Computed values

cubic RuAl(110) contact on orthorhombic Si2N2O(110) by r2SCAN+rVV10 with HSE06 band edges (remark: this method failed a lab check: a barrier's change between two metals on one substrate) => φ_Bn 3.99 eV, φ_Bp 2.66 eV
I4/mmm VNi3(001) on R-3m CdCN2(01-12) by r2SCAN+rVV10 (remark: this method failed a lab check: work of separation) => W_sep 2.08 J m-2